First-principles data

Q: What does HISS + one-dimensional multiphonon theory with HSE06 coupling give for a bismuth-for-zirconium substitution (BiZr) in monoclinic ZrO2 (total magnetization (μB): 0 for q = +1, 1 for q = 0) (remark: one charge is never the lowest (negative U); the host also self-traps holes; other routes probably dominate; depends on where the coupling is taken; such values missed their lab check badly, and real capture can be far faster)?
A: The hole-capture cross section of the 0 charge state at room temperature, direct multiphonon process is 8.8e-22 cm².